First-principles data

When Al5CoNi4 (P3m1) is calculated with PBEsol, the DOS within ~0.2 eV of EF is 0.694 states/eV per atom, the spin polarization P close to the Fermi level is -22.09 % and the maximum local spin moment is 1.072 Bohr magnetons. We ran r2SCAN on CdS3Sn2 (I4/mmm) and found that its DOS within ~0.2 eV of EF is 0.041 states/eV per atom. We ran r2SCAN on Co4Cu3Ni (Immm) and found that its DOS within ~0.2 eV of EF is 0.690 states/eV per atom, its spin polarization P close to the Fermi level is -60.86 % and its maximum local spin moment is 1.968 Bohr magnetons. We ran PBEsol on AgCu5P (P4/mmm) ((100)-plane biaxial strain: -1.2%) and found that its DOS within ~0.2 eV of EF is 0.329 states/eV per atom, its total energy per atom referenced to zero strain is 2.306 meV per atom and its mean biaxial stress (tension positive) is -2.363 GPa. We ran HSE06 on CoIr2Nb (P4/mmm) and found that its DOS within ~0.2 eV of EF is 0.261 states/eV per atom and its average vF is 7.249 10⁵ m/s. We ran HSE06+D3(BJ) on P (I4/mmm) and found that its DOS within ~0.2 eV of EF is 0.451 states/eV per atom. We ran LDA on Ir3Sn4 (C2/m) (uniaxial strain ∥ [100]: -1.2%) and found that its DOS within ~0.2 eV of EF is 0.553 states/eV per atom. When Al2Ir3Mn (P-3m1) (at 20 GPa) is calculated with LDA, the DOS within ~0.2 eV of EF is 0.325 states/eV per atom, the spin polarization P close to the Fermi level is 97.65 %, the maximum local spin moment is 3.104 Bohr magnetons, the E_MCA (positive: easy axis, negative: easy plane) is 0.122 meV per atom, the magnetocrystalline anisotropy energy density (positive for an easy axis) is 1.585 MJ/m³ and the μ_orb of the most magnetic element is 0.094 Bohr magnetons. We ran r2SCAN on IrRu5 (Cmmm) ((001)-plane biaxial strain: -1%) and found that its DOS within ~0.2 eV of EF is 0.952 states/eV per atom, its total energy per atom referenced to zero strain is 5.492 meV per atom and its mean biaxial stress (tension positive) is -6.129 GPa. We ran rVV10 on S4SnTi (P2/m) and found that its DOS within ~0.2 eV of EF is 0.185 states/eV per atom. We ran PBEsol on Ag2In5 (C2/m) (keeping the Cu2In5 lattice) and found that its DOS within ~0.2 eV of EF is 0.402 states/eV per atom. We ran HSE06 on YB6 (Pm-3m) (+2% uniaxial strain along [111]) and found that its DOS within ~0.2 eV of EF is 0.104 states/eV per atom. When C5Nb2Ta2V (R3m) ((0001)-plane biaxial strain: -0.75%) is calculated with rMS-RPBEl, the DOS within ~0.2 eV of EF is 0.377 states/eV per atom. We ran HSE06 on GaLaPd (P-6m2) and found that its DOS within ~0.2 eV of EF is 0.596 states/eV per atom and its average vF is 5.678 10⁵ m/s. When AlN2Zr7 (Fm-3m) is calculated with PBEsol, the DOS within ~0.2 eV of EF is 0.864 states/eV per atom, the G_Hill is 65.84 GPa, the polycrystalline Young's modulus (Hill) is 172.1 GPa, the elastic stiffness coefficient c11 is 242.3 GPa, the elastic stiffness coefficient c12 is 101.7 GPa and the elastic stiffness coefficient c44 is 63.00 GPa. When Ti7GaN2 (Fm-3m) is calculated with rMS-RPBEl, the DOS within ~0.2 eV of EF is 1.022 states/eV per atom.